Calculated properties

gaseous TiH4; PBE0-D3(BJ); interatomic distance between the central titanium atom and the hydrogen atom of the ligand: 1.694 Å; IAO atomic charge at the Ti centre: 1.22 e; q_Bader(Ti), central atom: 1.91 e